| crystal | system | method | remark | result |
|---|---|---|---|---|
| 180° domain wall on (010) in polar orthorhombic (Pca21) HfO2 | tetragonal pattern unchanged, polar layers kept in register, +1% biaxial strain in the plane normal to the polar axis | r²SCAN+rVV10 | not checked against measurements | areal energy density of the domain wall 370.2 mJ/m²; domain-wall migration barrier for a one-step shift of the whole wall, with O staying in its cation tetrahedron 95.4 mJ/m²; critical field for rigid domain-wall motion at 0 K with oxygen remaining in its cation tetrahedron 5.5 MV/cm; change of P across the DW, with O remaining inside its cation tetrahedron 101.3 μC cm⁻²; dilation across the domain wall 9 pm |
| 180° ferroelectric domain wall lying in the (10-10) plane of wurtzite SiC | zigzag inversion domain boundary of IDB* type, (0001) biaxial strain of -2% | LDA on r²SCAN+rVV10 geometries | not checked against measurements | areal energy density of the domain wall 547.2 mJ/m²; ΔE‡ for a one-step displacement of the whole domain wall, per wall area 1072.4 mJ/m² |
| the 180° domain wall on (010) in polar orthorhombic (Pca21) ZrO2 | with the tetragonal pattern reversed and the polar layers in register, which is locally Pbca | GGA-PBEsol | not checked against measurements | areal energy density of the domain wall -16.9 mJ/m²; energy barrier for rigid translation of the entire wall by one step, O crossing the cation plane 186.5 mJ/m²; ΔP across the domain wall (oxygen crossing the cation plane) 132.6 μC cm⁻² |
| 180° domain wall on (010) in polar orthorhombic (Pca21) Hf0.5Zr0.5O2 | with the tetragonal pattern reversed and the polar layers in register, which is locally Pbca, cations ordered in planes that alternate along c, at +1% biaxial strain across the polar axis | r²SCAN | not checked against measurements | areal energy density of the domain wall 5.1 mJ/m²; domain-wall migration barrier for a one-step shift of the whole wall, with O staying in its cation tetrahedron 567.5 mJ/m²; change of P across the DW, with O remaining inside its cation tetrahedron 95.7 μC cm⁻² |
| 180° ferroelectric domain wall lying in the (10-10) plane of wurtzite GaN | zigzag inversion domain boundary of IDB* type, (0001) biaxial strain of -3% | r²SCAN | not checked against measurements | areal energy density of the domain wall 379.5 mJ/m²; ΔE‡ for a one-step displacement of the whole domain wall, per wall area 711.3 mJ/m²; polarization jump across the domain wall 292.7 μC cm⁻² |
| 180° ferroelectric domain wall lying in the (10-10) plane of wurtzite AlN | zigzag inversion domain boundary of IDB* type, (0001) biaxial strain of -4% | r²SCAN+rVV10 | not checked against measurements | areal energy density of the domain wall 303 mJ/m²; ΔE‡ for a one-step displacement of the whole domain wall, per wall area 820.8 mJ/m²; threshold field for barrier-free displacement of the whole domain wall at 0 K 40 MV/cm; polarization jump across the domain wall 310.0 μC cm⁻² |
| 180° ferroelectric domain wall lying in the (10-10) plane of wurtzite BN | IDB* polarity boundary, zigzag orientation | r²SCAN+rVV10 | not checked against measurements | areal energy density of the domain wall 835.9 mJ/m²; polarization jump across the domain wall 426.3 μC cm⁻² |